polar Pca2₁ phase of ZrO2 with 6.25 cat.% Ce, (001)-oriented film at -2% epitaxial strain, biaxial, one Zr30Ce2O64 special quasirandom structure, uniform switching through the Pbcm phase, oxygen ions passing through the cation planes by GGA-PBEsol (remark: the same calculation in r2SCAN+rVV10 missed its lab check; real films switch at far lower fields) => intrinsic E_c from the steepest slope of the path (forward) 16.2 MV/cm, intrinsic E_c from the steepest slope of the path (backward) 16.2 MV/cm